Calculated properties

## slab model of the monoclinic Hf₀.₅Zr₀.₅O₂ (111) surface (P21/c, free-standing, 5 cation layers), alternating Hf and Zr planes, 2 O per surface per 49 Å² cell replaced by 2 F each
r2SCAN+rVV10 results
remark: not checked against measurements; the k-mesh can miss a band edge
electron affinity (from the bulk band edge, face with the higher vacuum level): 4.25 eV
electron affinity (from the bulk band edge, face with the lower vacuum level): 4.19 eV

## gaseous Ru(iPrCp), name: (isopropylcyclopentadienyl)ruthenium
ωB97M-V//ωB97X-D3(BJ) results
remark: not checked against measurements
adiabatic ionization energy: 5.49 eV
vertical electron affinity: 0.32 eV

## amorphous Al2O3 with 7.2 OH per nm², MoCl5 adsorbed on a full inhibitor layer of butanoic acid (bound by nPrCOOH + OH* → C4H7O2* + H2O; 4.5 per nm²), less one molecule per cell,, 1.11 nm² cell
rev-vdW-DF2//r2SCAN+rVV10 results
remark: not checked against measurements; one patch of a glass that a learned potential made; the reference layer relaxed to a lower form; the slab has a lower form
molecular adsorption energy (negative if bound): -1.20 eV

## gas-phase reaction SeH2 → Se + H2
PBE0-D3(BJ) results
remark: not checked against measurements
reaction enthalpy at 298 K: 215.5 kJ/mol
reaction entropy at 298 K and 1 bar: 88 J/(mol K)